At the optB86b-vdW level, VNCl in Cmmm (at a pressure of 6 GPa) shows a near-Fermi-level density of states (DOS, window half-width ≈ 0.2 eV) of 0.396 states/eV per atom, an electron spin polarization in an energy window around EF of 50.56 % and a highest spin moment of any atom of 0.824 μ_B.

According to DFT-PBE, PtPdSi₂ in Pmn2₁ (biaxial ε∥ = -3%, (001) plane) has a near-Fermi-level density of states (DOS, window half-width ≈ 0.2 eV) of 0.271 states/eV per atom, a strain energy per atom of 21.71 meV/atom and a direction-averaged in-plane stress σip (positive for tension) of -7.741 GPa.

At the DFT (LDA) level, AuGaO2 in R3m (remark: doubtful) shows a near-Fermi-level density of states (DOS, window half-width ≈ 0.2 eV) of 0.314 states/eV per atom.

According to PW91, a 2D sheet of tantalum diselenide has a near-Fermi-level density of states (DOS, window half-width ≈ 0.2 eV) of 0.798 states/eV per atom.